Computed values

Crystal	Space group	Functional	D_calc [g/cc]	Mean nearest-neighbour distance [angstrom]	Length of lattice vector a [angstrom]	Lattice parameter b [angstrom]	c-axis length [angstrom]	Average distance from the V site to its 7 nearest neighbors [angstrom]
Sn2VSrSi2	Amm2	GGA-PBEsol	5.371	2.727	6.555	3.962	10.29	2.998